At the r²SCAN level, YPtP (space group P-6m2) shows a volume-normalised absorption cross-section of a small spherical particle in water over 400–700 nm of 17 μm²/μm³ and a volume-normalised absorption cross-section of a small spherical particle in water over 700–1350 nm of 8.4 μm²/μm³.
At the r²SCAN level, Ca2ZrPt7P3 (space group I-4m2) shows a volume-normalised absorption cross-section of a small spherical particle in water over 400–700 nm of 15 μm²/μm³ and a volume-normalised absorption cross-section of a small spherical particle in water over 700–1350 nm of 4.4 μm²/μm³.